First-principles data

optB88-vdW run on ordered Hf₁.₅Zr₁.₅CN₂ [P3m1, #156], P on the C site (next to 6 Zr), 1 out of 6 (remark: doubtful: it includes the strain energy of another functional's geometry) finished: substitution energy = 1.24 eV
r2SCAN run on Ag₂CuSnTe₄ [I4̄2m, #121], neutral Sn on the Cu site, 32-atom cell, chemical potentials of the pure elements finished: defect formation energy = 0.17 eV